compound; symmetry; system; theory; near-Fermi-level density of states (DOS, window half-width ≈ 0.2 eV) [states/eV per atom]
calcium zinc tin nitride Ca2ZnSnN; #123; on the lattice of Ca2MgSnN; r²SCAN+D3(BJ); 0.503